Simulation summary

Cs2TaSBr5 (I4mm)
functional: HSE06
calculated smallest direct gap: 3.030 eV

BeHg2Se2Te (P3m1)
functional: r2SCAN
remark: doubtful: the gap is so narrow that the bands may be crossed or inverted
calculated smallest direct gap: 0.083 eV